Task: estimate the SCAN result for a (100)-oriented surface of In2AlAs2Sb [Imm2, no. 44] (4.4 Å slab) (remark: doubtful: it includes the strain energy of another functional's geometry).
Answer: surface formation energy 0.48 J m-2

Task: estimate the MACE-MPA-0 (machine-learned potential) result for a (100)-oriented surface of Co3Cu [I4/mmm, no. 139] (3.5 Å slab).
Answer: surface formation energy 2.11 J m-2

Q: What does LDA give for a (010)-oriented surface of C54 TiSi2 [Fddd, no. 70] (10.3 Å slab)?
A: The surface formation energy is 2.30 J m-2.

Q: What does r²SCAN give for a (001)-oriented surface of white tin (Sn) (11.1 Å slab)?
A: The surface formation energy is 0.50 J m-2.
Experimentally, Sn (I41/amd) has a mean surface energy of 0.685 J/m² (at the melting point).

Q: What does PET-OMAD-S (machine-learned potential) give for a (11-20)-oriented surface of AgCoO2 [R-3m, no. 166] (8.5 Å slab)?
A: The surface formation energy is 1.54 J m-2.

Q: What does PET-OMat-S (machine-learned potential) give for a (100)-oriented surface of CoNiAl2 [Pmma, no. 51] (6.1 Å slab)?
A: The surface formation energy is 1.71 J m-2.

Task: estimate the SevenNet-l3i5+D3(BJ) (machine-learned potential) result for a (11-20)-oriented surface of Ba2PCl [R-3m, no. 166] (9.2 Å slab).
Answer: surface formation energy 0.63 J m-2

Q: What does PET-OMAD-S (machine-learned potential) give for the (11-20) surface of δ-WN [P-6m2] (8.5 Å film)?
A: The surface formation energy is 1.88 J m-2.

Q: What does LDA give for a (110)-oriented surface of VPtSi [F-43m, no. 216] (10.2 Å slab) (remark: doubtful: it includes the strain energy of another functional's geometry)?
A: The surface formation energy is 2.04 J m-2.

Task: estimate the MACE-MPA-0 (machine-learned potential) result for the (010) surface of Ag2PdO2 [Immm] (4.6 Å film).
Answer: surface formation energy 0.64 J m-2

Q: What does GGA-PBEsol give for the (100) surface of Bi2O2S [I4/mmm] (7.6 Å film)?
A: The surface formation energy is 0.55 J m-2.

Q: What does r²SCAN give for a (001)-oriented surface of HfSnO4 [P21/c, no. 14] (8.0 Å slab)?
A: The surface formation energy is 1.66 J m-2.